crystal; space group; system; theory; remark; result
amorphous form of GaF₃; -; reaction Ga(acac)* + F* + Sn(acac)2(g) → Ga(acac)2* + SnF(acac)(g) at a top Ga atom (originally bonded to 5 F), 1.39 nm² cell; r²SCAN+rVV10; "not checked against measurements; a state may be metastable; one site of one small amorphous model"; reaction energy of the ligand's uptake -0.54 eV
gaseous InMe2(OPh); -; name: dimethyl(phenoxo)indium; ωB97X-D3(BJ); -; "In Hirshfeld charge 0.67 e; sum of Hirshfeld atomic charges within each CH3 ligand -0.14 e; Hirshfeld charge on the phenoxo ligand -0.39 e"
gaseous Co(NH2)2⁺; -; quintet, cation of: diamidocobalt; ωB97X-D3(BJ); -; "Co Hirshfeld charge 0.67 e; sum of Hirshfeld atomic charges within each amido ligand 0.16 e; Hirshfeld spin density on Co 2.73; spin population on each amido ligand from Hirshfeld analysis 0.64"
MoH2(EtCp)2 adsorbed on Mo(110); -; -; detailed balance with unit sticking on r²SCAN+rVV10//rev-vdW-DF2; the same calculation in rev-vdW-DF2 missed its lab check on binding energies; "common logarithm of the desorption rate coefficient k_des in s⁻¹ at 200 °C -38.6; common logarithm of the desorption rate coefficient k_des in s⁻¹ at 300 °C -28.7; common logarithm of the desorption rate coefficient k_des in s⁻¹ at 400 °C -21.8"
CH₃CH(CH₃)NCCHNC(CH)CH₃(ads) → CH₃CH(CH₃)NCCHNC(C)CH₃(ads) + H(ads) on CoAl(110) with mixed Al/Co termination; -; -; harmonic transition-state theory on rev-vdW-DF2; "this method missed its lab check on barriers; the program warned about an electronic state"; "log10 k_f(200 °C) in s⁻¹ 6.8; log10 k_f(300 °C) in s⁻¹ 8.0; log10 k_f(400 °C) in s⁻¹ 8.8"
gaseous Rh(acac)(NH2)2; -; acac: acetylacetonate; PBE0-D3(BJ)//ωB97X-D3(BJ); the singlet is spin-contaminated, so the true gap may be twice this; E(singlet) − E(triplet) 18.3 kJ/mol
Si/Ti-terminated Ti₅Si₃(0001) with adsorbed SiH₃; -; -; optB88-vdW//rev-vdW-DF2; "the same calculation in rev-vdW-DF2 missed its lab check; the program warned about an electronic state"; formation energy with SiH₄(g) and H₂(g) as reference states -1.99 eV
an isolated pair of neutral Be and Ca atoms; -; lowest electronic state found, relative to the separate atoms; scalar-relativistic PBE0; not checked against measurements; "interatomic potential energy U(r) at r = 0.3 Å 853.8 eV; interatomic potential energy U(r) at r = 0.35 Å 594.1 eV; interatomic potential energy U(r) at r = 0.4 Å 427.1 eV; interatomic potential energy U(r) at r = 0.45 Å 317.3 eV; interatomic potential energy U(r) at r = 0.5 Å 243.4 eV; interatomic potential energy U(r) at r = 0.6 Å 153.9 eV"
an O vacancy near the interface of amorphous HfO2 on amorphous In2O3; -; 6.5 Å into the amorphous In2O3 from interface 1, total charge +1, reaction: H in the O vacancy → the vacancy + H on a nearby anion; HISS; "one path at one site in one model; not checked against measurements"; "forward energy barrier 2.15 eV; reverse barrier 1.31 eV; reaction energy (negative = exothermic) 0.84 eV"
tantalum (110) surface with a quarter of its top-layer atoms replaced by zinc; -; -; r²SCAN+rVV10; the added element's arrangement is assumed; work function φ 4.52 eV
one aluminum atom on an unsupported 1H-WS₂ monolayer with two neighbouring sulfur vacancies on the upper side; -; -; RPBE on r²SCAN+rVV10 geometries; the same calculation in r2SCAN+rVV10 missed its lab check; "E_b at the lowest-energy site, relative to the free atom (positive = bound) 1.78 eV; energy at the penetration transition state, referenced to the free atom 1.58 eV; energy at the most stable site relative to an adatom on the pristine sheet -1.27 eV; E_TS for penetration vs. adatom on the pristine sheet 2.09 eV"
a-InGaZnO₄ model prepared by cooling at 270 K/ps; -; O atom (bonded to 3 In and 1 Ga at 1.87 to 2.33 Å), defect-free, quenched sample 3; r²SCAN with semicore states; "such values missed their lab check; a learned potential made the glass"; ¹⁷O C_Q 2.68 MHz
gas-phase reaction e + SOCl₂ → SCl₂ + O⁺ + 2e; -; -; ωB97M-V//ωB97X-D3(BJ); not checked against measurements; E_th (thermochemical, 0 K) 18.10 eV
Al1 N1; -; Zn on the Al site, net spin 2 μB at charge +1 and 1 μB at charge 0; DD-r²SCAN; -; "trap level E_t − E_v (+1/0) 0.56 eV; donor ionization energy (+1/0) 6.08 eV"
Ru(CH₂CHCH)_ads → Ru_ads + CH₂CHCH_ads on ruthenium (0001); -; -; rev-vdW-DF2; -; "TS Ru···C distance (bond cleavage) 2.64 angstrom; ν‡ (magnitude of the imaginary frequency, fixed slab) 142 cm⁻¹; net Bader charge on the adsorbate in the activated complex -0.54 e; zero-point energy contribution to the forward activation barrier 0.00 eV"
Me2AlCl adsorbed on the Ge(100)-(2×1) surface with each dimer atom capped by one Cl; -; coverage 0.78 per nm², intact; rev-vdW-DF2//r²SCAN+rVV10; "not checked against measurements; at best metastable, as a reacted form is lower in r2SCAN+rVV10"; adsorption energy referenced to ½ [Me2AlCl]2 0.16 eV
clean Si(001)-(2×1); -; reaction Ga (adatom) + Si (top layer) → Ga (top layer) + Si (adatom) (an adatom's exchange into the top layer), 2.36 nm² cell; r²SCAN+rVV10; "not checked against measurements; a bare dimer is flat rather than buckled in some state"; "activation energy E_a 1.35 eV; reverse barrier 0.78 eV"
bare W(110); -; "reaction [S]* + TaCl5 → Cl* + [S]TaCl4* at a full inhibitor layer of butanethiol (bound by BuSH → C4H9* + S* + ½ H2; 2.7 per nm²), 1.48 nm² cell"; optB88-vdW//r²SCAN+rVV10; not checked against measurements; ΔE_r for forming the adsorbed products from the non-interacting reactants -0.62 eV
complexation equilibrium [Ag(H₂O)₅]⁺ + C₆H₄N₃⁻ ⇄ [Ag(C₆H₄N₃)(H₂O)] + 4 H₂O in water; -; ligand, in any protonation state: benzotriazole; ωB97M-V/C-PCM//B3LYP-D4 with no outer waters; "the same calculation in ωB97M-V/SMD missed its lab check; a structure keeps a stray imaginary mode"; base-10 logarithm of the binding constant K at 25 °C 8.3
low quartz (SiO₂); -; B–H defect pair (B_Si–Hᵢ), charge +1, spin 1/2, about C1 symmetry, nucleus: O with 1 B at 1.48 Å and 1 Si at 1.71 Å, with the most spin; PBEsol on HSE06 geometries; HSE06, which gave the structure, may spread the hole too far; "¹⁷O hyperfine coupling (A_xx + A_yy + A_zz)/3 -18.0 MHz; ¹⁷O anisotropic hfi parameter (A∥ − a)/2 -65.1 MHz; ¹⁷O quadrupolar coupling constant C_Q 7.30 MHz; spin density integrated over the atom's Voronoi cell 0.416 electrons"
LaNiSi2; Cmcm; r2SCAN structure, axes c < a < b; r²SCAN with spin–orbit coupling; -; average Fermi velocity 5.78 ×10⁵ m/s
N-decorated Σ11 (113)[11̄0] STGB of FCC Ir; -; 1.17 solute atoms per nm²; DFT-PBEsol; the same calculation in r2SCAN missed its lab check; minimum segregation energy over all sites, relative to the most stable bulk Ir site (negative if bound) -0.61 eV
gas-phase reaction SeH(NMe2) → SeH2 + MeN=CH2; -; -; r²SCAN-D4//PBE0-D3(BJ); not checked against measurements; reaction enthalpy change, ΔH_rxn (298 K) 22.6 kJ/mol
the second transition state in the aqueous oxidation of the Si-H bond of Si(GeH3)(SiH3)(OH)-H (a cluster model of SiGe) by H2O2; -; "3 further explicit waters, etchant at 1 mol/L, multistep oxidation; at this point: H-O forms, Si-H breaks, O-O breaks and H transfer"; ωB97M-V/SMD//B3LYP-D4; -; "WBI(Si–H_leaving) 0.57; IAO charge on the central Si atom 0.89 e; partial charge on the leaving hydrogen from intrinsic atomic orbital analysis -0.19 e"